According to ωB97X-D3(BJ) (ωB97X-V for some structures), the gas-phase ligand-exchange reaction ReCl<sub>5</sub> + BH<sub>3</sub> → ReHCl<sub>4</sub> + BH<sub>2</sub>Cl has a transition-state entropy at 298 K and 1 bar relative to the separated reactants, triplet path, step 2 of 2 of -122.3 J/(mol K) and a ΔZPE‡ (triplet path, step 2 of 2, relative to separated reactants) of 6.1 kJ/mol.
At the ωB97X-D3(BJ) level, the gas-phase protolysis Ru(C2H5)Cp(CO)2 + CH3OH → Ru(CH3O)Cp(CO)2 + C2H6 shows a ΔS<sub>TS</sub> (298 K, 1 bar, singlet, step 1 of 2, vs. separated reactants) of -177.9 J/(mol K) and a zero-point energy contribution to the transition-state enthalpy relative to the separated reactants (singlet pathway, step 1 of 2) of -8.4 kJ/mol.